Simulation summary

[r²SCAN] RhB (space group P63/mmc): resistivity rise at 300 K = 0.41 % per K, resistivity at 77 K = 0.86 μΩ cm, resistivity of 8nm wire along best of three axes at 300 K = 18 μΩ cm, current weighted mean free path at 300 K = 26 nm, Drude lifetime at 300 K = 28 fs, electronic thermal conductivity by Wiedemann Franz at 300 K = 99 W/(m K)
[r2SCAN + spin-orbit coupling] AlCuGeS₄ (space group I4̄), n-type conduction: Seebeck coefficient at 600 K (doping 1e+18 per cm³) = -609 μV/K, Seebeck coefficient at 600 K (doping 1e+19 per cm³) = -412 μV/K, Seebeck coefficient at 600 K (doping 1e+20 per cm³) = -233 μV/K, Seebeck coefficient at 600 K (doping 1e+21 per cm³) = -110 μV/K
[r²SCAN] Li3GdP2 (space group P-3m1): rms displacement at 298 K (Li, c) = 0.130 Å, rms displacement at 298 K (Li, perpendicular to c) = 0.122 Å, rms displacement at 298 K (Gd, c) = 0.075 Å, rms displacement at 298 K (Gd, perpendicular to c) = 0.077 Å, rms displacement at 298 K (P, c) = 0.083 Å, rms displacement at 298 K (P, perpendicular to c) = 0.079 Å
[r²SCAN] Zn₂MgO₃ (space group Cc) (remark: signs depend on the cell's orientation): electrons' part of the Pockels coefficient (r33) = -1.91 pm/V, electrons' part of the Pockels coefficient (r11) = 1.25 pm/V, electrons' part of the Pockels coefficient (r62) = -1.28 pm/V, electrons' part of the Pockels coefficient (r21) = -1.29 pm/V, electrons' part of the Pockels coefficient (r13) = 0.91 pm/V, electrons' part of the Pockels coefficient (r51) = 0.91 pm/V
[r²SCAN] InCd₂CuS₄ (space group I4̄2m), temperature: 300 K: median free path (heat carriers) = 180 nm, median speed (heat carriers) = 2.2 km/s, median lifetime (heat carriers) = 78 ps
[r2SCAN+U] RbVS₂O₈ (space group R3̄): rms displacement at 298 K (O, c) = 0.136 Å, rms displacement at 298 K (O, perpendicular to c) = 0.108 Å
[r2SCAN+rVV10 and r2SCAN] BiBa₄AsO (space group I4mm) (remark: signs depend on the cell's orientation): piezoelectric strain coefficient (d15) = 4.7 pC/N, piezoelectric strain coefficient (d31) = -1.9 pC/N, piezoelectric strain coefficient (d33) = 6.1 pC/N
[r2SCAN+U and HSE06] CoGaAlO4 (space group P41): largest shear thickness coupling k2 = 0.0 %, largest clamped film e31f = 0.03 C/m², largest harvesting figure = 0.01 GPa
[r²SCAN] lanthanum fluoride (space group P6₃cm): strongest Raman line = 354 cm-1, strongest Raman line percent of area = 26, strongest Raman line efficiency = 27 ×10⁻⁹ per cm per sr, total Raman efficiency = 100 ×10⁻⁹ per cm per sr, mean electronic permittivity = 2.76
[r²SCAN] Cu₃AsS₄ (space group Pmn2₁), temperature: 300 K: cubic forces at classical thermal displacements percent of harmonic = 24, four phonon percent of heat carrying phonons scattering = 11, tunnelling percent of conductivity = 4
[HSE06 + spin-orbit coupling] thallium tetrafluoroaluminate (space group C2/c), n-type conduction: Seebeck coefficient at 300 K (doping 1e+18 per cm³) = -605 μV/K, Seebeck coefficient at 300 K (doping 1e+19 per cm³) = -407 μV/K, Seebeck coefficient at 300 K (doping 1e+20 per cm³) = -211 μV/K, Seebeck coefficient at 300 K (doping 1e+21 per cm³) = -59 μV/K
[r2SCAN+U] cotunnite-type manganese(II) fluoride: rms displacement along one axis at 0 K (Mn) = 0.046 Å, rms displacement along one axis at 0 K (F) = 0.063 Å